With PBEsol on HSE06 geometries, we obtain for P on O's site in monoclinic HfO2 (P21/c) (charge 0, spin 1/2, on the O site with 3 Hf at a mean 2.08 Å, about C1 symmetry) (remark: this charge is never the stable one) a combined contribution of all hafnium atoms to the net spin magnetisation of 0.11 electrons, a combined contribution of all oxygen atoms to the net spin magnetisation of 0.33 electrons and a combined contribution of all phosphorus atoms to the net spin magnetisation of 0.56 electrons.